{"compound": "one NO molecule on free-standing monolayer h-BN with a triangular nine-atom hole (six B and three N) whose 9 rim atoms each carry one H", "system": "at the transition state for passing through", "method": "r²SCAN+rVV10", "N-O bond length in the molecule [Å]": 1.160, "hole enlargement (displacement away from the guest in the sheet plane, averaged over the nearest atoms) [Å]": 0.05, "maximum displacement d_max of any atom in the sheet [Å]": 0.36, "deformation energy E_def of the sheet [eV]": 0.05, "net spin moment [μB]": 1}
{"compound": "an isolated pair of neutral F and Ta atoms", "system": "lowest electronic state found, positive if the Ta end is positive", "method": "scalar-relativistic r²SCAN", "dipole moment function μ(R) at R = 0.5 Å [D]": 1.37, "dipole moment function μ(R) at R = 0.6 Å [D]": 0.86, "dipole moment function μ(R) at R = 0.7 Å [D]": -0.16, "dipole moment function μ(R) at R = 0.8 Å [D]": -4.17, "dipole moment function μ(R) at R = 0.9 Å [D]": -4.62, "dipole moment function μ(R) at R = 1 Å [D]": -3.74}
{"compound": "the reaction CCHCCHC* → CCHC* + CHC* on Ni(111)", "method": "rev-vdW-DF2", "remark": "not checked against measurements", "reaction energy with each species adsorbed separately [eV]": 0.48}
{"compound": "adsorbate-free Ir(111)", "system": "N atom (bonded to 2 C and Sn, and to Ir of the surface; one of 2 alike) of intact adsorbed Sn(NMe2)4, coverage 0.98 per nm²", "method": "r²SCAN ΔSCF on r²SCAN+rVV10 geometries", "remark": "its lab check passed, but had no case like this; partly dissociated, with a bond stretched by over 18%; at best metastable, as a reacted form is lower", "N 1s core-electron binding energy (CEBE) from EF on a scale anchored to one measured line [eV]": 397.68}